## gaseous SnBr3I⁺, doublet, cation of: tribromoiodotin
ωB97X-D3(BJ) results
largest Br-Sn-I angle: 113 degrees